{"formula": "As on Ga's site near the interface of Al2O3 on cation-terminated In0.5Ga0.5As(001)", "case": "3.1 Å into the In0.5Ga0.5As from interface 1, the upper cation-terminated (001) face of In0.5Ga0.5As against Al2O3, at a site bonded to 4 As", "xc": "TASK", "remark": "one site in one model; the defect moves or rebonds away from this site; the same calculation in HSE06 missed its lab check", "transition level above valence band of In0.5Ga0.5As (+1/0) [eV]": 0.42}
{"formula": "an As vacancy near the interface of pseudomorphic In0.5Al0.5As on In0.5Ga0.5As(001)", "case": "3.7 Å into the In0.5Ga0.5As from interface 1, at a site bonded to 2 Ga + 2 In", "xc": "TASK", "remark": "one site in one model; a metastable level in HSE06; not converged with the cell's size; the same calculation in HSE06 missed its lab check", "transition level above valence band of In0.5Ga0.5As (0/-1) [eV]": 0.71}
{"formula": "a Ga vacancy near the interface of pseudomorphic In0.5Ga0.5As on InP(001)", "case": "5.2 Å into the In0.5Ga0.5As from interface 1, at a site bonded to 4 As", "xc": "HISS", "remark": "one site in one model; a metastable level in HSE06; a broken-symmetry spin state; the same calculation in HSE06 missed its lab check", "transition level above valence band of In0.5Ga0.5As (-1/-2) [eV]": 0.46}